DFT results

r2SCAN meta-GGA run on hexagonal lanthanum fluoride selenide [P6̄m2] finished: isochoric specific heat at 298 K = 0.295 J/(g K)
r²SCAN+rVV10 run on hexagonal La₃MnGaSe₇ [P6₃] finished: isochoric specific heat at 298 K = 0.263 J/(g K)
r2SCAN meta-GGA run on fluornatrocoulsellite (Na₃CaMg₃AlF₁₄) finished: isochoric specific heat at 298 K = 0.955 J/(g K)
r²SCAN+rVV10 run on trigonal Ba₂CaTe₃ [P3̄m1] finished: isochoric specific heat at 298 K = 0.210 J/(g K)
r²SCAN+rVV10 run on monoclinic NH₄CN₇ [P2₁] finished: isochoric specific heat at 298 K = 1.11 J/(g K)
r2SCAN meta-GGA run on monoclinic AgSc(SeO₄)₂ [C2/m] finished: isochoric specific heat at 298 K = 0.507 J/(g K)
r2SCAN meta-GGA run on tetragonal zirconium oxysulfide finished: isochoric specific heat at 298 K = 0.437 J/(g K)
r2SCAN meta-GGA run on monoclinic Ba₂As₂O₅ [P2₁/c] finished: isochoric specific heat at 298 K = 0.371 J/(g K)
r2SCAN meta-GGA run on monoclinic Bi₄MnS₇ [C2/m] finished: isochoric specific heat at 298 K = 0.254 J/(g K)
r²SCAN+U run on rhombohedral Sr₄Ca₃MnO₈ [R3̄m] finished: isochoric specific heat at 298 K = 0.533 J/(g K)
r²SCAN+rVV10 run on orthorhombic Sr₂MnAs₂ [Ibam] finished: isochoric specific heat at 298 K = 0.315 J/(g K)
r2SCAN meta-GGA run on Cs2LiAsO4 [Cmc21] finished: isochoric specific heat at 298 K = 0.385 J/(g K)
r2SCAN meta-GGA run on tetragonal Sr₂AlO₃F [P4/nmm] finished: isochoric specific heat at 298 K = 0.520 J/(g K)
r²SCAN+rVV10 run on monoclinic BaAu₂GeSe₂S₂ [C2] finished: isochoric specific heat at 298 K = 0.227 J/(g K)
r²SCAN+rVV10 run on tetragonal Sr₄GeTe₅ [I4] finished: isochoric specific heat at 298 K = 0.230 J/(g K)
r²SCAN+U run on SrNiCoF6 [P-31c] finished: isochoric specific heat at 298 K = 0.610 J/(g K)
r2SCAN meta-GGA run on chalcopyrite Ga₀.₅Al₀.₅As finished: isochoric specific heat at 298 K = 0.366 J/(g K)
r²SCAN+rVV10 run on rhombohedral Mg₃Ga₂Se₆ [R3] finished: isochoric specific heat at 298 K = 0.370 J/(g K)
r2SCAN meta-GGA run on orthorhombic BeSeO₃·H₂O [P2₁2₁2₁] finished: isochoric specific heat at 298 K = 0.730 J/(g K)
r2SCAN meta-GGA run on TlIO4 [I41/a] finished: isochoric specific heat at 298 K = 0.303 J/(g K)
r2SCAN meta-GGA run on orthorhombic CuMgO₂ [Cmme] finished: isochoric specific heat at 298 K = 0.658 J/(g K)
r2SCAN meta-GGA run on orthorhombic SrY₂S₄ [Pnma] finished: isochoric specific heat at 298 K = 0.412 J/(g K)
r2SCAN meta-GGA run on orthorhombic KNa₂BO₃ [Pmmn] finished: isochoric specific heat at 298 K = 0.905 J/(g K)
r2SCAN meta-GGA run on tetragonal Sr₂CuFeO₃S [P4/nmm] finished: isochoric specific heat at 298 K = 0.462 J/(g K)
r2SCAN meta-GGA run on DyVO4 [I41/a] finished: isochoric specific heat at 298 K = 0.398 J/(g K)
r2SCAN meta-GGA run on orthorhombic lithium iron nitride [Ibam] finished: isochoric specific heat at 298 K = 1.03 J/(g K)
r²SCAN+rVV10 run on orthorhombic HgCd₂Se₂S [Cmc2₁] finished: isochoric specific heat at 298 K = 0.232 J/(g K)
r²SCAN+rVV10 run on orthorhombic Pb₁₅TiO₁₇ [Pmm2] finished: isochoric specific heat at 298 K = 0.209 J/(g K)
r²SCAN+U+rVV10 run on monoclinic vanadium tetrafluoride [P2₁/c] finished: isochoric specific heat at 298 K = 0.776 J/(g K)
r2SCAN meta-GGA run on monoclinic ScGa₂AlO₆ [C2/c] finished: isochoric specific heat at 298 K = 0.580 J/(g K)
r²SCAN+U run on orthorhombic Cs₂LiMnO₄ [Cmc2₁] finished: isochoric specific heat at 298 K = 0.408 J/(g K)
r²SCAN+rVV10 run on Cu2InGaTe4 [I-4] finished: isochoric specific heat at 298 K = 0.234 J/(g K)